Calculated properties

PBE0 run on C50H56F4N4O2 in No. 2 finished: calculated band gap = 1.3 eV
GGA-PBEsol run on GaIn5N3As3 in No. 156, pressurized to 5 GPa finished: calculated band gap = 0.0 eV